Simulation summary

Cr at the Cu(111)/TiN(111) coincidence interface with Ti-terminated TiN, 0.66 nm² of interface per solute atom, surface cell ratio 4:3, relative rotation 30°, residual TiN strain -2.4% / -2.4% by RPBE (remark: the same calculation in r2SCAN missed its lab check; an idealized interface, with no sites tried inside the TiN; the conductor would break within itself first) => Rice-Wang change in work of separation per solute atom, solute on the TiN fracture surface (negative if embrittling) 0.20 eV